First-principles data

Within r²SCAN with spin–orbit coupling, p-type carriers in CdSnSbAs (Cc, monoclinic) (remark: The undoped crystal's own electrons and holes change the coefficient by 10 μV/K or more up to 10¹⁹ per cm³ at 300 K, up to 10¹⁹ at 600 K and up to 10²⁰ at 900 K, and the second set's often at heavier doping and lower temperature too. Those values, of which some even have their sign reversed, hang on the gap, and on giving electrons and holes the same relaxation time. r2SCAN usually makes a gap too narrow. HSE06 gives these bands a gap of 0.09 eV) is found to have a Seebeck coefficient at 300 K (doping 1e+18 per cm³) of 33 μV/K, a Seebeck coefficient at 300 K (doping 1e+19 per cm³) of 177 μV/K, a Seebeck coefficient at 300 K (doping 1e+20 per cm³) of 84 μV/K and a Seebeck coefficient at 300 K (doping 1e+21 per cm³) of 33 μV/K. Negative charge carriers (e⁻) in SrGa2(P2O7)2 (P-1, triclinic) was studied in HSE06 with spin–orbit coupling, where its Seebeck coefficient at 300 K (doping 1e+18 per cm³) equals -404 μV/K, its Seebeck coefficient at 300 K (doping 1e+19 per cm³) equals -213 μV/K and its Seebeck coefficient at 300 K (doping 1e+20 per cm³) equals -69 μV/K. Negative charge carriers (e⁻) in La3CuGeS7 (P63, hexagonal) was studied in r²SCAN with spin–orbit coupling, where its Seebeck coefficient at 300 K (doping 1e+18 per cm³) equals -561 μV/K, its Seebeck coefficient at 300 K (doping 1e+19 per cm³) equals -365 μV/K, its Seebeck coefficient at 300 K (doping 1e+20 per cm³) equals -186 μV/K and its Seebeck coefficient at 300 K (doping 1e+21 per cm³) equals -65 μV/K. Within HSE06 with spin–orbit coupling, p-type carriers in Sr2Ta2O7 (Cmcm, orthorhombic) is found to have a Seebeck coefficient at 300 K (doping 1e+18 per cm³) of 661 μV/K, a Seebeck coefficient at 300 K (doping 1e+19 per cm³) of 463 μV/K, a Seebeck coefficient at 300 K (doping 1e+20 per cm³) of 269 μV/K and a Seebeck coefficient at 300 K (doping 1e+21 per cm³) of 106 μV/K.